DFT results

Crystal & System & Method & Remark & Result \\
\hline
one He atom on free-standing monolayer 1H-MoS2 with O in place of one S of the upper face & - & transition-state theory on rev-vdW-DF2 on r²SCAN+rVV10 geometries & not checked against measurements; rough, by a factor of ten or more; no tunnelling & log10(rate/s⁻¹) for single-pore barrier crossing from the gas (p = 1 bar, T = 25 °C) -87.7; log10(rate/s⁻¹) for single-pore barrier crossing from the gas (p = 1 bar, T = 400 °C) -35.1 \\
one C atom on suspended 1H-MoS$_2$ monolayer with a closest-spaced top–bottom pair of S vacancies & - & transition-state theory on RPBE-D3(0) on r²SCAN+rVV10 geometries & not checked against measurements; only between two bound sites, not for getting free; rough, by a factor of ten or more; no tunnelling & log10 of the rate constant in s⁻¹ for crossing the barrier through the sheet from the landing site at 25 °C 4.5; log10 of the rate constant in s⁻¹ for crossing the barrier through the sheet from the landing site at 400 °C 9.3 \\
one S atom on a suspended h-BN monolayer with an SW defect & the two faces of the relaxed defect are inequivalent, one labelled upper & transition-state theory on r²SCAN+rVV10 & not checked against measurements; bonds of the sheet break open; new bonds form within the sheet; leaves out a step that changes one of the sheet's bonds; the atom heals the defect; only between two bound sites, not for getting free; rough, by a factor of ten or more; no tunnelling & log10(k / s⁻¹) for passage through the sheet from the landing site on approach from above, 25 °C -16.7; log10 of the prefactor for crossing the barrier through the sheet in s⁻¹ (from where it lands from above, 25 °C) 12.2; log10(k / s⁻¹) for passage through the sheet from the landing site on approach from above, 400 °C -0.5; log10 of the prefactor for crossing the barrier through the sheet in s⁻¹ (from where it lands from above, 400 °C) 12.3 \\
Si/graphene (single atom, free-standing sheet, C₆-ring vacancy with its 6 edge atoms replaced by O) & - & transition-state theory on RPBE-D3(0) on r²SCAN+rVV10 geometries & not checked against measurements; bonds of the sheet break open; assumes that the spin changes freely; rough, by a factor of ten or more; no tunnelling & log10 of the rate constant in s⁻¹ for crossing the barrier through the sheet from the landing site at 25 °C -35.3; log10 of the rate constant in s⁻¹ for crossing the barrier through the sheet from the landing site at 400 °C -8.3 \\
one Br atom on free-standing graphene with a four-atom hole (one C and its three neighbours) whose 6 rim atoms each carry one H & - & transition-state theory on RPBE-D3(0) on r²SCAN+rVV10 geometries & not checked against measurements; the atom probably desorbs more easily than it passes; rough, by a factor of ten or more; no tunnelling & log10 of the rate constant in s⁻¹ for crossing the barrier through the sheet from the landing site at 25 °C -24.7; log10 of the rate constant in s⁻¹ for crossing the barrier through the sheet from the landing site at 400 °C -4.7 \\
one Ar atom on free-standing graphene with a trivacancy & - & transition-state theory on r²SCAN+rVV10 & not checked against measurements; assumes that the spin changes freely; rough, by a factor of ten or more; no tunnelling & log10(rate/s⁻¹) for single-pore barrier crossing from the gas (p = 1 bar, T = 25 °C) -74.5; log10(prefactor/s⁻¹) for single-pore barrier crossing from the gas (p = 1 bar, T = 25 °C) 5.1; log10(rate/s⁻¹) for single-pore barrier crossing from the gas (p = 1 bar, T = 400 °C) -29.9; log10(prefactor/s⁻¹) for single-pore barrier crossing from the gas (p = 1 bar, T = 400 °C) 5.4 \\
single Cl atom on free-standing single-layer 1H-WS$_2$ with a monovacancy in the upper S plane & - & transition-state theory on r²SCAN+rVV10 & not checked against measurements; bonds of the sheet break open; the atom probably desorbs more easily than it passes; rough, by a factor of ten or more; no tunnelling & log10(k / s⁻¹) for passage through the sheet from the landing site on approach from above, 25 °C -121.0; log10 of the prefactor for crossing the barrier through the sheet in s⁻¹ (from where it lands from above, 25 °C) 12.7; log10(k / s⁻¹) for passage through the sheet from the landing site on approach from above, 400 °C -46.5; log10 of the prefactor for crossing the barrier through the sheet in s⁻¹ (from where it lands from above, 400 °C) 12.7 \\
one F atom on free-standing graphene with a four-atom hole (one C and its three neighbours) whose 6 rim atoms each carry one H & - & transition-state theory on r²SCAN+rVV10 & not checked against measurements; only between two bound sites, not for getting free; leaving the opening costs more; rough, by a factor of ten or more; no tunnelling & log10 of the rate constant in s⁻¹ for crossing the barrier through the sheet from the landing site at 25 °C 1.4; log10 A in s⁻¹, penetration from the landing site, 25 °C 13.4; log10 of the rate constant in s⁻¹ for crossing the barrier through the sheet from the landing site at 400 °C 7.9; log10 A in s⁻¹, penetration from the landing site, 400 °C 13.3 \\